Compound & Symmetry & Method & Remark & Formation enthalpy [eV atom⁻¹] \\
\hline
MnCoNiIn & F-43m & SCAN & doubtful: it includes the strain energy of another functional's geometry & -0.20 \\
tetragonal MoRuHg & No. 107 & optB88-vdW & - & 0.29 \\
tetragonal Cs2MoCl4Br2 & No. 139 & DFT (r2SCAN) & - & -1.68 \\
Sc3PdGa2 & P4/mmm & optB88-vdW & doubtful: it includes the strain energy of another functional's geometry & -0.73 \\
orthorhombic HfCu & No. 51 & r2SCAN+SOC & doubtful: it includes the strain energy of another functional's geometry & -0.09 \\
CaMg2NSb & P4/mmm & PET-OMat-S+D3(BJ) (machine-learned potential) & - & -0.87 \\
orthorhombic HfTi2Fe3Al6 & No. 44 & DFT (PBEsol) & - & -0.36 \\
tetragonal Mn2C & No. 140 & DFT-LDA & doubtful: it includes the strain energy of another functional's geometry & 0.27 \\